(110) tetragonal Zn2AsCl surface (I-42d, tetragonal) / r²SCAN+rVV10 / surface formation energy: 0.48 J/m^2
monoclinic LaLuTiO5 (P21/c, monoclinic) / HSE06 hybrid DFT / net spin moment: 0.00 μ_B/atom